formula & case & theory & remark & ²⁷Al quadrupolar coupling constant [MHz] \\
\hline
w-aluminum nitride & complex of a H interstitial defect and Hf incorporated on the Al sublattice (H_i–Hf_Al), charge +1, spin 1/2, about Cs symmetry, nucleus: Al with 4 N at 1.88 to 1.90 Å, 3.63 Å from the atom with the most spin & DD-PBE0 on HSE06 geometries & this charge is never the stable one; the sign means little, as η is near 1 & 1.70 \\